Calculated properties

Crystal & Symmetry & Case & Theory & Q$_{Bader}$(Zn), q = +2 [e] & Q$_{Bader}$(Zn), q = +1 [e] & Q$_{Bader}$(Zn), q = 0 [e] \\
\hline
InAl$_{3}$P$_{4}$ & P$\bar{4}$3m & zinc interstitial ($\mathrm{Zn_{i}}$), an ordered alloy & r²SCAN & 0.67 & 0.47 & -0.07 \\